Simulation summary

An ultrathin sheet of GeAsSe (space group No. 12) (2L) was studied in HISS, where its calculated minimum direct band gap equals 1.750 eV. Ba3SiI2 (space group No. 70) was studied in SOGGA, where its calculated minimum direct band gap equals 0.179 eV. The (11-20) surface of SrMg2P2 (space group P-3m1) (6.4 Å film) was studied in HSE12s, where its calculated minimum direct band gap equals 1.741 eV. The (100) surface of Ba2YO3F (space group P4/nmm) (4.3 Å film) was studied in HSE06, where its calculated minimum direct band gap equals 3.752 eV. Within HSE06, Ga2SnTe(110) (space group No. 122) (13.1 Å thin film) is found to have a calculated minimum direct band gap of 1.052 eV. An ultrathin sheet of AgSeO3 (space group No. 2) (layer count 1) was studied in HSE06+D3(BJ), where its calculated minimum direct band gap equals 1.482 eV. Within HSE06, the (001) surface of BaAg2HfSe4 (space group I222) (4.2 Å film) is found to have a calculated minimum direct band gap of 3.338 eV. ordered GaAs0.5Sb0.5(100) (space group No. 31) (6.2 Å thin film) was studied in HSE06, where its calculated minimum direct band gap equals 0.665 eV. When bulk GaAs0.5Sb0.5 (alloy, F-43m) is measured, the band gap is 0.81 eV.